Calculated properties

crystal & symmetry & functional & result \\
\hline
ZnSn₂As₃ & Cc & r2SCAN+rVV10 & nearest neighbours (Zn–As) 2.47 Å; nearest neighbours (Sn–As) 2.63 Å \\
KTl2ReF8 & P2/m & r²SCAN & nearest neighbours (Re–F) 1.87 Å; nearest neighbours (Tl–F) 2.42 Å; nearest neighbours (K–F) 2.59 Å \\
PbGa₂NpCl₈ & P2/m & r2SCAN+rVV10 & nearest neighbours (Np–Cl) 2.55 Å; nearest neighbours (Ga–Cl) 2.72 Å; nearest neighbours (Pb–Cl) 2.85 Å \\
C14H11Br2N & P21 & r2SCAN+rVV10 & nearest neighbours (C–H) 1.08 Å; nearest neighbours (C–C) 1.38 Å; nearest neighbours (C–N) 1.38 Å; nearest neighbours (C–Br) 1.90 Å \\
YPd₅Au₂ & I4/mmm & r²SCAN & nearest neighbours (Pd–Au) 2.82 Å; nearest neighbours (Pd–Pd) 2.88 Å; nearest neighbours (Y–Pd) 2.88 Å \\
Co₂RhGa₄ & I4/mmm & r²SCAN & nearest neighbours (Co–Ga) 2.50 Å; nearest neighbours (Rh–Ga) 2.50 Å \\
CoRuO₄ & P2₁/c & r2SCAN+U & nearest neighbours (Co–O) 1.90 Å; nearest neighbours (Ru–O) 1.91 Å \\
Y₆BiSb₅ & C2/m & r2SCAN+rVV10 & nearest neighbours (Y–Sb) 3.08 Å; nearest neighbours (Y–Bi) 3.13 Å \\
K₂BaPu₃O₁₂ & P-1 & r2SCAN+U & nearest neighbours (Pu–O) 1.79 Å; nearest neighbours (K–O) 2.72 Å; nearest neighbours (Ba–O) 2.88 Å \\
MgRh3B & Amm2 & r²SCAN & nearest neighbours (Rh–B) 1.97 Å; nearest neighbours (Mg–B) 2.41 Å \\
Rb₂DyYTe₄ & P2/m & r2SCAN+rVV10 & nearest neighbours (Dy–Te) 3.09 Å; nearest neighbours (Y–Te) 3.10 Å; nearest neighbours (Rb–Te) 3.61 Å \\
Rb₂PdH₄ & P4₂/mnm & r²SCAN & nearest neighbours (Pd–H) 1.65 Å; nearest neighbours (Rb–H) 2.98 Å \\
K₂Ca₃Si₃O₁₀ & P-1 & r²SCAN & nearest neighbours (Si–O) 1.60 Å; nearest neighbours (Ca–O) 2.27 Å; nearest neighbours (K–O) 2.64 Å \\
Y₃Cu₂Ag₃ & P-62m & r²SCAN & nearest neighbours (Cu–Ag) 2.82 Å; nearest neighbours (Y–Cu) 2.88 Å \\
Nb₆Mn₅Fe & Immm & r²SCAN & nearest neighbours (Nb–Mn) 2.64 Å; nearest neighbours (Nb–Fe) 2.65 Å \\
KY(TeO₃)₂ & Pnma & r²SCAN & nearest neighbours (Te–O) 1.86 Å; nearest neighbours (Y–O) 2.25 Å; nearest neighbours (K–O) 2.81 Å \\